According to r²SCAN+rVV10//rev-vdW-DF2, the SiCl(a) → Cl(a) + Si(a) dissociation step on the Ru(0001) facet (remark: the same calculation in rev-vdW-DF2 missed its lab check) has an activation barrier from the adsorbed reactant of 0.49 eV.

At the rev-vdW-DF2 level, MoO2Br2(ads) → MoOBr2(ads) + O(ads) on Mo(110) at a Si precoverage of 10.7 nm⁻² (periodic surface cell of 1.12 square nanometres) (remark: this method missed its lab check on clean surfaces' barriers; an adsorbed state may be short-lived; the barrier may be far too high, as the path may not begin at the reactant's lowest pose; only an estimate, as no saddle converged) shows an activation barrier from the adsorbed reactant of 0.88 eV.